DFT results

When Fe3Pt12Al [P4/mmm] is calculated with DFT (PBEsol) (remark: not the ground state), the density of states within about 0.4 eV of the Fermi level is 0.980 states/eV per atom, the spin polarisation near the Fermi level is -30.29 % and the largest spin moment on one atom is 3.290 μB.
When W10O29 [P2/m] (under +1.2% shear between [001] and [010]) is calculated with DFT (r2SCAN), the density of states within about 0.4 eV of the Fermi level is 0.111 states/eV per atom and the shear stress is 0.705 GPa.